First-principles data

## MgO (P6₃mc, No. 186)
HSE06 results
calculated smallest direct gap: 5.244 eV
experimental value: MgO (rock-salt, Fm-3m): band gap = 7.8 eV (approximate)

## BaMg₃(0001) slab (P6₃/mmc, No. 194), 8.1 Å slab
SCAN+rVV10 results
remark: doubtful: it includes the strain energy of another functional's geometry
specific surface energy: 0.57 J m⁻²

## La₂ScZn (P4mm, No. 99)
LDA results
density of electronic states g(E) within roughly 0.2 eV on either side of the Fermi level: 1.346 states/eV per atom
mean carrier speed at the Fermi energy: 2.528 10⁵ m/s

## Rb2LiCrBr6 (P-3m1), (10-10) surface, 12.6 Å film
PBEsol results
specific surface energy: 0.10 J m⁻²

## Sr₂Zn₄InAl₃ (P4̄m2, No. 115), neutral Srᵢ, relative to the pure elements, supercell of 30 atoms
PET-MAD-S 1.6 (machine-learned potential) results
energy of formation: 3.04 eV

## Sr₅Mg₄Zn (P4/mmm, No. 123), Hg(Zn), substitution level 1/4
HSE06 results
remark: doubtful: it includes the strain energy of another functional's geometry
substitution energy E_sub: -0.84 eV

## CaAuBiSe3 (P21/m)
PET-OMAD-S (machine-learned potential) results
compression modulus: 45 GPa

## SrAu₃Ga (P4/nmm, No. 129)
HSE06 results
density of electronic states g(E) within roughly 0.4 eV on either side of the Fermi level: 0.277 states/eV per atom